Simulation summary

LAK on r2SCAN geometries run on amorphous In-Ga-Zn oxide (In:Ga:Zn = 2:1:3), O atom (bonded to 2 In and 2 Zn; 3.93 Å from the defect) at an O vacancy (charge +2; the missing O was bonded to 2 In and 1 Zn; nearest metals Zn at 2.3 Å, In at 2.3 Å, In at 2.8 Å, In at 3.1 Å and In at 3.2 Å) (remark: such values missed their lab check; a learned potential made the glass) finished: ¹⁷O C_Q = 3.13 MHz
PBEsol on rescaled r2SCAN geometries run on hexagonal Ti2AlC (P63/mmc), Ar interstitial migration, via a kick-out step in which Ar replaces a lattice Al atom (remark: not checked against measurements; one hop wasn't confirmed by a DFT saddle, so a barrier may be higher; a lower path may have been missed) finished: migration energy for three-dimensional diffusion excluding zero-point energy = 5.75 eV, migration energy Em for three-dimensional diffusion including r2SCAN ZPE = 5.75 eV
ωB97M-V/SMD//B3LYP-D4 run on transition state in the aqueous cleavage of the Ti-O bond of TiF3-OSi(OH)3 (a cluster model of a silicate of Ti) by acid hydrolysis with H3O⁺, 3 further explicit waters, etchant at 1 mol/L, hydrolysis; at this point: Ti-O breaks finished: Ti(central)–O(leaving) Wiberg index = 0.05, IAO charge on the central Ti atom = 1.68 e, IAO charge on the leaving O = -0.89 e
r2SCAN-D4//ωB97X-D3(BJ) run on reactant adduct in the vapor-phase ligand-exchange step InCl3 + BBr3 → InBrCl2 + BBr2Cl, singlet state (remark: not checked against measurements) finished: enthalpy change from the free reactants at 298 K = -31.7 kJ mol⁻¹
RPBE-D3//r2SCAN+rVV10 run on adsorbed CF3 on Si(111):H with every surface Si site bearing one H, coverage 0.87 per nm², reacted: CHF3 (with H from the surface, unbound) (remark: not checked against measurements; other products may be lower) finished: energy change on reactive adsorption of the gas-phase molecule (negative if exothermic) = -1.37 eV
rev-vdW-DF2 run on *CH3CH2OH → *CH2CH2OH + *H on Mo(110) predosed with chlorine to 8.9 atoms nm⁻², supercell area of 1.12 nm² (remark: not checked against measurements; the layer rearranges into a higher form than its reference, and a lower one may exist) finished: reaction energy for separately adsorbed reactants and products = 1.00 eV
PBEsol run on the Σ5 (210)[001] symmetric tilt grain boundary in L12 Al3Sc, pulled along its normal at 0 K with the lateral lattice held, 56-site bicrystal 4.1 Å across at its narrowest with boundaries 13 Å apart, 450 eV cutoff, strain counted from the clean bicrystal's length, tension positive finished: normal stress σ at a strain of 0% = 0.0 GPa, normal stress σ at a strain of 3% = 3.4 GPa, normal stress σ at a strain of 6% = 6.0 GPa, normal stress σ at a strain of 9% = 8.6 GPa, normal stress σ at a strain of 12% = 10.7 GPa, normal stress σ at a strain of 15% = 12.3 GPa
HSE06 run on interstitial H near the Si(001)/SiO2 interface, bonded to 2 Si (charge +1) or 1 Si (charge -1), 1.2 Å into Si from interface 1 (remark: one site in one model; this method missed its lab check) finished: Fermi contact coupling of 29Si at the atom carrying the most spin, charge state 0 = -193.9 MHz
r2SCAN run on Ta2AlC (P63/mmc), interstitial Mn finished: local magnetic moment on Mn = 2.55 μB, relaxation volume = 10.7 Å3, shortest Mn-Al interatomic distance = 2.28 Å, shortest Mn-Ta interatomic distance = 2.62 Å
LAK on r2SCAN geometries run on amorphous In-Ga mixed oxide with a molar In-to-Ga ratio of 1:2, H atom (neighbours Ga at 1.70 Å (which has 4 O), In at 1.99 Å (5 O); nearest O at 2.50 and 2.50 Å) at an O vacancy holding one H (charge -1; as H on metal; the missing O was bonded to 3 In and 1 Ga; nearest metals Ga at 1.8 Å, In at 2.2 Å, In at 2.4 Å, In at 2.7 Å and Ga at 2.8 Å) (remark: such values missed their lab check, which had only other elements; a learned potential made the glass; metals trap two of the electrons, and in HSE06 such forms are almost never as stable as charge +1; includes a lasting rearrangement of the glass) finished: ²H QCC (C_Q) = 0.071 MHz, ηQ = 0.07
optB88-vdW//rev-vdW-DF2 run on surface reaction Al(CH3)Cl* → AlCl* + CH3* over Al-terminated D0_23-ZrAl3(110) (remark: this method puts whole depositions too far uphill) finished: reaction energy for separately adsorbed reactants and products = 0.43 eV
optB88-vdW//rev-vdW-DF2 run on reaction Al(acac)Cl* → Al(acac)* + Cl* on Al/Cu-terminated θ-CuAl2(101), acac: acetylacetonate (remark: this method puts whole depositions too far uphill) finished: reaction energy for separately adsorbed reactants and products = 0.75 eV